Simulation summary

We ran PET-MAD-S 1.6 (machine-learned potential) on ordered RuGe₀.₂₅Sn₀.₇₅ [R3] and found that its ΔE_f is -0.05 eV atom⁻¹.
When BiSb3Te6 [R-3m] is calculated with PET-OMat-S+D3(BJ) (machine-learned potential), the ΔE_f is -0.15 eV atom⁻¹.
We ran SevenNet-l3i5 (machine-learned potential) on bixbyite alumina [Ia-3] and found that its ΔE_f is -2.99 eV atom⁻¹. When Al2O3 (phase not stated) is measured, the formation enthalpy is -1675 kJ/mol.
We ran DFT-PBEsol on Lu2ScAlO6 [I4/m] and found that its ΔE_f is -3.30 eV atom⁻¹.
We ran DFT-PBE on Ag₃BO₃ (silver orthoborate) [R-3c] and found that its ΔE_f is -0.89 eV atom⁻¹.
We ran DFT-PBEsol on Ga₄PAs₂Sb [Pmm2] and found that its ΔE_f is -0.26 eV atom⁻¹.
When CsRbSn2Cl6 [P4/mmm] is calculated with PW91 (remark: doubtful: it includes the strain energy of another functional's geometry), the ΔE_f is -1.48 eV atom⁻¹.
We ran r²SCAN+D3(BJ)+SOC on YSc2In2N5 [Imm2] (remark: doubtful: it includes the strain energy of another functional's geometry) and found that its ΔE_f is -1.26 eV atom⁻¹.
When AlScLa₂O₆ [P4/mbm] is calculated with SevenNet-0 (machine-learned potential), the ΔE_f is -3.43 eV atom⁻¹.
We ran DFT-r2SCAN on TiWTaN₃ [P-62c] (remark: doubtful: it includes the strain energy of another functional's geometry) and found that its ΔE_f is -1.20 eV atom⁻¹.
We ran r²SCAN+D3(BJ) on ordered TiSe₀.₇₅Te₁.₂₅ [Pm] and found that its ΔE_f is -1.00 eV atom⁻¹.
When ordered WS₀.₇₅Se₁.₂₅ [Cm] (55% unlike-species pairs, Cm ordering) is calculated with r²SCAN+D3(BJ), the ΔE_f is -0.75 eV atom⁻¹.
We ran PW91 on ordered In₀.₇₅Ga₀.₂₅Te [I-42m] (remark: doubtful: it includes the strain energy of another functional's geometry) and found that its ΔE_f is -0.26 eV atom⁻¹.
We ran DFT-PBE on PbHg2Zn2S5 [Imm2] and found that its ΔE_f is -0.41 eV atom⁻¹.
When Cu₆Gd₂P₅ [I4/mmm] is calculated with PBE+U, the ΔE_f is -0.52 eV atom⁻¹.
We ran DFT-r2SCAN on a sheet of As2S3 (remark: doubtful: it includes the strain energy of another functional's geometry) and found that its ΔE_f is -0.09 eV atom⁻¹.
When SnSi4C5 [R3m] is calculated with DFT-r2SCAN (remark: doubtful: it includes the strain energy of another functional's geometry), the ΔE_f is -0.02 eV atom⁻¹.
When ZrSi₂O₆ [C2] is calculated with DFT-PBEsol, the ΔE_f is -2.97 eV atom⁻¹.
We ran DFT-PBE on HfTa5C6 [P-3m1] (remark: doubtful: it includes the strain energy of another functional's geometry) and found that its ΔE_f is -0.72 eV atom⁻¹.
When NbAsI [P-6m2] is calculated with rev-vdW-DF2, the ΔE_f is -0.27 eV atom⁻¹.
We ran SCAN on Sr2PtWO6 [I4/m] (remark: doubtful: it includes the strain energy of another functional's geometry) and found that its ΔE_f is -2.38 eV atom⁻¹.
When TaTiO₄ [Cmc2₁] is calculated with DFT-PBE, the ΔE_f is -2.72 eV atom⁻¹.
We ran DFT (LDA) on LaNi2Ge2 [I4/mmm] and found that its ΔE_f is -0.74 eV atom⁻¹.
When ordered W₀.₅Mo₀.₅Co [Cmmm] is calculated with PET-OMat-S (machine-learned potential), the ΔE_f is 0.04 eV atom⁻¹.